Hf$_{5}$Se$_{7}$Te$_{3}$ (No. 156); PBE+D3(BJ); formation energy from the elements -1.18 eV/atom
CoAl (No. 12); PET-OMat-S (machine-learned potential); formation energy from the elements -0.37 eV/atom [experiment: CoAl (cubic, Pm-3m): formation enthalpy = -110.5 kJ/mol, or -0.5726 eV/atom (298 K)]
Sn$_{4}$Ag$_{3}$Pd (No. 10); PET-OMAD-S (machine-learned potential); formation energy from the elements -0.13 eV/atom
Cr$_{4}$Ti$_{4}$CN$_{7}$ (No. 38); PBEsol; formation energy from the elements -1.14 eV/atom
Zr$_{2}$CN (No. 15); SevenNet-0 (machine-learned potential); formation energy from the elements -1.34 eV/atom
NiMnC$_{2}$O$_{6}$ (No. 148); PBEsol; formation energy from the elements -1.31 eV/atom
MgHgS$_{2}$ (No. 123); PET-OMAD-S (machine-learned potential); formation energy from the elements -0.75 eV/atom
Pb$_{3}$GeSe$_{4}$ (No. 123); PBEsol; formation energy from the elements -0.42 eV/atom
Al$_{4}$GaInN$_{6}$ (No. 8); PET-OMAD-S+D3(BJ) (machine-learned potential); formation energy from the elements -1.12 eV/atom
Ga$_{2}$MgNaGe$_{2}$ (No. 156); PBE (remark: doubtful: it includes the strain energy of another functional's geometry); formation energy from the elements -0.05 eV/atom
CdHgZnS3 (Cm); r2SCAN; formation energy from the elements -0.65 eV/atom
Al$_{2}$AsBi (No. 156); PBE+D3(BJ); formation energy from the elements -0.06 eV/atom
Sb$_{2}$WO$_{6}$ (No. 41); PBE (remark: doubtful: it includes the strain energy of another functional's geometry); formation energy from the elements -1.60 eV/atom
CrTaO4 (Pmn21), spins ferromagnetic; r2SCAN (remark: doubtful: it includes the strain energy of another functional's geometry); formation energy from the elements -2.65 eV/atom
CoNaO$_{2}$ (No. 59); PBE; formation energy from the elements -1.15 eV/atom
Mo2ReS5Se (P3m1); PBE+D3(BJ); formation energy from the elements -0.75 eV/atom